With DFT (PBE), we obtain for monoclinic Li1 Na5 O3 (P2/c) a net magnetic moment μ of 0.00 μ_B/atom.